With SCAN, we obtain for Ba3As5PN8O6 (P1) (remark: doubtful: it includes the strain energy of another functional's geometry) an excess enthalpy over a mechanical mixture of P-3 Ba3P6N8O6 and P-3 Ba3As6N8O6 of 0.698 meV/atom.
With mBJ, we obtain for rhombohedral InGaMgO4 (#160) a calculated direct gap E_g,dir of 4.319 eV.
With AM05, we obtain for hexagonal Ti (titanium) (#191) (uniaxially strained by -1.2% along [1-100]) (remark: doubtful: the average over energy may be far from the value at the Fermi level itself, and can even change the other way) a N(E) within ~0.2 eV of E_F of 0.997 states/eV per atom.
Calculations on BaO2 (C2/m) with DFT (PBEsol) (remark: doubtful: it relaxed to a cell whose proportions differ from the given one's by over 8%) yield a Debye temperature derived from elastic moduli of 341.8 K.